DFT results

## tetragonal Nb$_2$MoSi$_2$ (P4/mbm), tantalum on the molybdenum site, 1 in 6
SOGGA results
substitution energy: -0.41 eV